Computed values

Compound & Space group & Functional & Calculated smallest direct gap [eV] \\
\hline
KSiN5O2 & #14 & HSE & 2.696 \\
cesium lanthanum zinc fluoride (CsLaZnF6) & #149 & DD-r2SCANH & 10.96 \\